Computed values

| compound | symmetry | system | theory | E_surf [J/m²] |
|---|---|---|---|---|
| (121)-oriented orthorhombic AlMnTh surface | Imma | - | r²SCAN | 1.47 |
| NaCa3Mn8Si8 | P4/mmm | (001) surface | PBEsol | 1.26 |
| (110)-oriented cubic MoSi surface | Pm-3m | - | r²SCAN | 1.38 |
| Co2Ga3 | P-3m1 | (02-21) surface | r²SCAN | 1.49 |
| (110)-oriented cubic GaAgS2 surface | Fd-3m | - | r²SCAN | 0.26 |
| (11-20)-oriented rhombohedral Cu3NaTe2 surface | R3m | - | r2SCAN+rVV10 | 0.43 |
| (2-1-11)-oriented trigonal NiMnTiHfSi2 surface | P31m | - | r2SCAN+rVV10 | 2.54 |
| Sc2NiCu | P21/m | (10-1) surface, no spin | r²SCAN | 1.49 |
| (100)-oriented tetragonal Al8Mn4Y surface | I4/mmm | - | r²SCAN | 1.55 |
| (10-12)-oriented hexagonal Ru3Fe surface | P-6m2 | - | r²SCAN | 2.89 |
| (213)-oriented tetragonal Ir3Fe surface | I4/mmm | - | r²SCAN | 2.67 |
| (100)-oriented triclinic Fe13Si2 surface | P-1 | - | r²SCAN | 2.40 |
| Mn3CoSi4 | R3 | (3-1-21) surface | r²SCAN | 1.81 |
| (101)-oriented orthorhombic Bi3Fe surface | Pnma | - | r2SCAN+rVV10 | 0.29 |
| BaIn2Ge6As2 | R-3m | (01-18) surface | r²SCAN | 0.77 |
| (100)-oriented tetragonal Zn2Ru4Mn2Mo2TiSb surface | I4/mmm | - | r²SCAN | 1.96 |